MACE-MPA-0 (machine-learned potential) predicts that scandium silver oxide (ScAgO) (P4/nmm, no. 129) (cell parameters taken from LuAgO) (remark: without LO-TO splitting) has a highest optical phonon frequency at Γ of 439 cm-1.
PBEsol+SOC gives Gd2MnNi2 (Immm) a net magnetic moment μ of 2.29 Bohr magnetons per atom.
r²SCAN predicts that barium zirconium sulfide (Cmmm, no. 65) (remark: doubtful) has a hole effective mass (harmonic mean over directions) of 0.681 m₀.
r²SCAN gives Ba$_4$SeS$_2$Te (Pmmm, no. 47) (uniaxially strained by +0.5% along [001]) a volume of 37.0 Å^3/atom.